With DFT-r2SCAN, we obtain for rhombohedral Zr2V3Al (R-3m) an E_form of -0.12 eV per atom.
Calculations on Sc2WN4 (Fddd) with r²SCAN+SOC yield an E_form of -1.34 eV per atom.
With DFT-PBEsol, we obtain for Ga8PAs7 (R3m) an E_form of -0.32 eV per atom.
With SCAN, we obtain for rhombohedral SrGe2 (strontium digermanide) (R-3m) an E_form of -0.52 eV per atom.
With BLYP, we obtain for In3SiCN3 (Pm) (remark: doubtful: it includes the strain energy of another functional's geometry) an E_form of 0.08 eV per atom.
With MS2, we obtain for tetragonal LiAgSc2Te4 (I-4) (remark: doubtful: it includes the strain energy of another functional's geometry) an E_form of -0.85 eV per atom.
Calculations on monoclinic Y4ZrTiZn6 (C2/m) with DFT-r2SCAN yield an E_form of -0.31 eV per atom.
With DFT-HSE06, we obtain for tetragonal Pt4ZnGe2 (P4/mmm) (remark: doubtful: it includes the strain energy of another functional's geometry) an E_form of -0.47 eV per atom.